Simulation summary

MgPtGa (space group P-6m2) was studied in r2SCAN meta-GGA, where its ΔEf equals -0.7 eV/atom.